Relaxed structures from a DFT study of the etch step CH3F(g) → CH3 (on 2 Ni) + F (on 2 Ni) (CH3F breaking its C-F bond) on bare Ni(100)

They can include metastable forms and reference structures, such as a clean host or a free molecule. Learned potentials proposed many of the starting structures, and made any amorphous part.

A slab (CFH3Ni64, net moment 48.8 μB), relaxed in r2SCAN+rVV10 with the first 32 atoms held:
69
Lattice="9.8011 0 0 0 9.8011 0 0 0 22.5" pbc="T T F"
Ni 1.225 1.225 6
Ni 3.675 1.225 6
Ni 6.126 1.225 6
Ni 8.576 1.225 6
Ni 1.225 3.675 6
Ni 3.675 3.675 6
Ni 6.126 3.675 6
Ni 8.576 3.675 6
Ni 1.225 6.126 6
Ni 3.675 6.126 6
Ni 6.126 6.126 6
Ni 8.576 6.126 6
Ni 1.225 8.576 6
Ni 3.675 8.576 6
Ni 6.126 8.576 6
Ni 8.576 8.576 6
Ni 0 0 7.733
Ni 2.45 0 7.733
Ni 4.901 0 7.733
Ni 7.351 0 7.733
Ni 0 2.45 7.733
Ni 2.45 2.45 7.733
Ni 4.901 2.45 7.733
Ni 7.351 2.45 7.733
Ni 0 4.901 7.733
Ni 2.45 4.901 7.733
Ni 4.901 4.901 7.733
Ni 7.351 4.901 7.733
Ni 0 7.351 7.733
Ni 2.45 7.351 7.733
Ni 4.901 7.351 7.733
Ni 7.351 7.351 7.733
Ni 1.223 1.222 9.493
Ni 3.672 1.226 9.493
Ni 6.129 1.227 9.495
Ni 8.579 1.222 9.492
Ni 1.226 3.672 9.492
Ni 3.686 3.685 9.516
Ni 6.117 3.685 9.518
Ni 8.575 3.672 9.492
Ni 1.226 6.129 9.492
Ni 3.685 6.116 9.513
Ni 6.118 6.116 9.516
Ni 8.575 6.129 9.493
Ni 1.222 8.578 9.491
Ni 3.671 8.577 9.489
Ni 6.13 8.577 9.491
Ni 8.58 8.579 9.49
Ni 4.9 7.376 11.148
Ni 0 -0.001 11.168
Ni 2.447 2.448 11.162
Ni 4.899 2.426 11.158
Ni 7.355 2.447 11.162
Ni 0 2.451 11.166
Ni 0.002 4.9 11.165
Ni 2.428 4.902 11.156
Ni 7.377 4.902 11.158
Ni 0 7.35 11.167
Ni 2.45 7.352 11.159
Ni 7.353 7.354 11.16
Ni 2.451 9.799 11.167
Ni 4.9 9.799 11.164
Ni 7.351 9.799 11.167
Ni 4.891 4.902 11.311
F 4.973 4.864 13.44
H 5.588 6.756 13.866
H 3.829 6.431 14.051
C 4.835 6.048 14.215
H 5 5.758 15.25
